Simulation summary

compound & space group & system & theory & remark & result & experiment \\
\hline
CrVS4 & P-6m2 & +2.25% shear strain between [11-20] and [0001] & PBE+D3(BJ) & - & magnetic moment per atom 0.1 μ_B/atom & - \\
RbMnV$_2$O$_7$ (rubidium manganese vanadium oxide) & P2/c & - & PBE+U & - & maximum site-projected spin moment 3.880 μB & - \\
CdZn4S4Se & R3m & +4.5% shear strain between [1-100] and [0001] & PBEsol & - & calculated minimum direct energy gap 0.473 eV & - \\
LaTiO2S & P4/mmm & at 2 GPa & PBE & - & lattice parameter a 3.987 Å; c-axis length 4.755 Å; mass density 5.511 g/cm^3; average nearest-neighbor distance 2.235 Å; minimum first-shell coordination distance d$_{min}$ of La 2.819 Å; maximum first-shell bond length around lanthanum 3.102 Å & - \\
TaSiC2 & P63mc & - & LDA & without LO-TO splitting & highest optical phonon frequency at Γ 725 cm⁻¹ & - \\
hexagonal WC & P-6m2 & - & PET-OMat-S (machine-learned potential) & - & formation enthalpy -0.2 eV atom⁻¹ & formation enthalpy = -37.7 kJ/mol (298 K) \\
B2 RhMg & - & - & PBEsol & - & formation enthalpy -0.4 eV atom⁻¹ & - \\
K2TiMoO6 & P4/mmm & at 20 GPa & PBE & - & mean density of states in a window of roughly ±0.2 eV centred on E$_F$ 0.088 states/eV per atom & - \\
Cs3KRb2Cl3Br3 & Cmm2 & (010)-plane biaxial strain: +1.2% & r2SCAN & - & electron band mass 0.35 mₑ & - \\
BaMgTe$_2$O$_7$ & Ama2 & under uniaxial strain of +1.5% in the [100] direction & r2SCAN & - & total energy per atom referenced to zero strain 1.877 meV per atom; σ$_{uniaxial}$ (tensile > 0) 2.978 GPa & - \\
zinc-blende gallium(III) antimonide & F$\bar{4}$3m & - & LDA & - & atomic volume 28 Å^3/atom & - \\
ordered In$_{0.75}$Ga$_{0.25}$Te$_{0.5}$S$_{0.5}$ & P3m1 & (0001) in-plane biaxial strain of -0.75% & PBE+D3(BJ) & - & electron band mass 0.10 mₑ & - \\
sodium tetrachlorobismuthate (NaBiCl$_4$) & - & atomically thin sheet & HSE06@PBE & - & calculated band-gap energy 3.8 eV & - \\
ZnSn$_5$O$_6$ (zinc tin oxide) & Cm & 10 GPa & PBE+D3(BJ) & - & lattice parameter a 9.787 Å; b-axis lattice constant 5.246 Å; c-axis length 6.782 Å; mass density 7.268 g/cm^3; average nearest-neighbor distance 2.116 Å; Zn-site bond length averaged over the 4 nearest neighbours 2.042 Å & - \\
MgSn$_5$O$_6$ (magnesium tin oxide) & Cm & - & PBE & - & lattice parameter a 11.41 Å; b-axis lattice constant 5.481 Å; c-axis length 7.411 Å; mass density 5.263 g/cm^3; average nearest-neighbor distance 2.141 Å; angle β between the conventional lattice vectors a and c 103.7 degrees & - \\
LiRhPtBi intermetallic & F$\bar{4}$3m & - & PBEsol & - & atomic volume 16 Å^3/atom & - \\